Computed values

the gas-phase dissociation CH2=C=O⁺ → CO + CH2⁺ (parent molecule: ketene) was studied in ωB97M-V//ωB97X-D3(BJ) (remark: not checked against measurements), where its dissociation energy at 0 K equals 4.14 eV. Within HSE06 on r2SCAN geometries, a Zn atom (neighbours O at 1.90, 2.04 and 2.12 Å; H at 1.66 Å; nearest metal Ga at 2.79 Å; 1.66 Å from the defect) at an O vacancy holding one H (charge +1; as H on metal; the missing O was bonded to 1 In and 3 Zn; nearest metals Zn at 1.9 Å, Zn at 1.9 Å, Zn at 2.3 Å, In at 2.4 Å and Ga at 3.6 Å) in InGaZnO4 (amorphous, quench rate = 270 K/ps) (remark: such values missed their lab check; a learned potential made the glass; the sign means little, as η is near 1) is found to have a quadrupole coupling C_Q of ⁶⁷Zn of -26.5 MHz and a field-gradient asymmetry η of 0.88. Phenylphosphonic acid adsorbed on clean Ru(0001) (1.01 nm² of surface per supercell) was studied in transition-state theory on rev-vdW-DF2//r2SCAN+rVV10 (remark: this method missed its lab check on desorption), where its Arrhenius activation energy of molecular desorption (250 °C) equals 3.34 eV, its log10 of the rate constant of molecular desorption in s⁻¹ (150 °C) equals -20.4, its log10 of the rate constant of molecular desorption in s⁻¹ (250 °C) equals -12.7, its log10 of the rate constant of molecular desorption in s⁻¹ (350 °C) equals -7.6 and its log10 of the rate constant of molecular desorption in s⁻¹ (450 °C) equals -3.9. the reaction Al(CH3CH(CH2)CH3)2(CH3O)* → Al(CH3CH(CH2)CH3)2* + CH3O* on Al-terminated Al3Ta(110) was studied in harmonic transition-state theory on RPBE//rev-vdW-DF2 (remark: a bond is so stretched that an adsorbate may be little more than its pieces), where its log10 of the forward rate constant in s⁻¹ (200 °C) equals 4.2, its log10 of the forward rate constant in s⁻¹ (300 °C) equals 5.7 and its log10 of the forward rate constant in s⁻¹ (400 °C) equals 6.7. Within HSE06 ΔSCF, an O atom (bonded to 1 H at 0.97 Å, 1 Zn at 1.99 Å and 2 Hf at 2.23 to 2.75 Å; bonded to the added H; 0.1 Å into the amorphous InGaZn4O7 from the interface) at an O vacancy with added 2 H (charge +2; 0.1 Å into the amorphous InGaZn4O7 from the interface) in a stack of bilayer of a-HfO2 on top of a-InGaZn4O7 (remark: atoms' shifts narrowly missed their lab check; one small model of the interface; includes a wider rearrangement of the stack) is found to have a core-level O 1s binding-energy shift (relative to the mean line inside the amorphous InGaZn4O7 without the defect) of 1.55 eV. the surface reaction C2H2_ads → CHC_ads + H_ads on single-crystal Mo(110) was studied in r2SCAN+rVV10//rev-vdW-DF2 (remark: not checked against measurements), where its reaction energy (each species adsorbed separately) equals -0.08 eV. Within HSE06-D3(BJ)//r2SCAN+rVV10 with a ωB97M-V cluster correction, the etch step (*Si)2SiBr2 + Br(g) → (*Si)SiBr3 + *Si• (Br• breaking the Si-Si back bond; once the site has reacted with 1 HBr) on H-terminated Si(111) with one H per top-layer Si atom (periodic surface cell, 1.15 nm² in area) (remark: not checked against measurements; without the halogen atom's spin-orbit coupling) is found to have an adsorption energy before reaction (negative if bound) of -0.29 eV. vacancy-compensated Co-doped HfO2 in the antipolar Pbca structure, 6.25% Co on cation sites, 3.12% V_O on O sites (stress-free, Hf30Co2O62 SQS supercell, one configuration) was studied in r2SCAN meta-GGA (remark: not checked against measurements), where its shortest edge of the pseudocubic cell equals 4.996 Å, its middle edge of the pseudocubic cell equals 5.081 Å and its longest edge of the pseudocubic cell equals 5.218 Å. Cl substituting for Al at the Σ5 (210)[001] symmetric tilt grain boundary in CsCl-type NiAl (1.36 solute atoms per nm²) was studied in RPBE (remark: not checked against measurements), where its segregation energy from the same sort of site in bulk NiAl (negative if bound) (most stable site) equals -1.75 eV. MoOF4 adsorbed on a full inhibitor layer of butanethiol (bound by BuSH → C4H9* + S* + ½ H2; 2.7 per nm²) on clean W(110) (1.48 nm² of surface per supercell) was studied in r2SCAN+rVV10 (remark: the inhibitors move aside, over an unknown barrier), where its shortest distance from the molecule's O to the surface's W equals 2.07 Å, its shortest distance from the molecule's Mo to the surface's W equals 2.50 Å, its height of the precursor's Mo above the undisturbed layer's top heavy atom equals -2.1 Å and its net Bader charge of the adsorbed molecule equals -1.87 e. An O atom (bonded to 3 In; 2.67 Å from the defect) at interstitial H (charge -1; as H on metal; nearest metals In at 1.8 Å, In at 1.9 Å, Ga at 2.8 Å, In at 3.4 Å and Ga at 3.5 Å) in a-In–Ga–Zn–O with cation ratio In:Ga:Zn = 2:1:1 was studied in r2SCAN meta-GGA (remark: such values missed their lab check; a learned potential made the glass; usually not the lowest form at this charge), where its quadrupole coupling C_Q of ¹⁷O equals 4.70 MHz and its field-gradient asymmetry η equals 0.61. Within transition-state theory on HSE06-D3(BJ)//r2SCAN+rVV10, the reaction O-H* + Ru(EtCp)2 → O-Ru(EtCp)* + EtCpH (Ru(EtCp)2 = bis(ethylcyclopentadienyl)ruthenium) at a full inhibitor layer of (dimethylamino)trimethylsilane (bound by SiMe3(NMe2) + H* → SiC3H9* + C2H7N; 0.7 per nm²) on methylated a-SiO2 (SiOCH model) with 2.8 Si-CH3 and 1.4 OH per nm² (10 Pa gas pressure, 1.45 nm² cell) (remark: not checked against measurements; one patch of a glass that a learned potential made; the slab may have a lower form; with estimated vibrations) is found to have a log10 of the net rate per site in s⁻¹, ignoring competing reactions (150 °C) of -24.8, a log10 of the net rate per site in s⁻¹, ignoring competing reactions (250 °C) of -19.5 and a log10 of the net rate per site in s⁻¹, ignoring competing reactions (350 °C) of -16.2.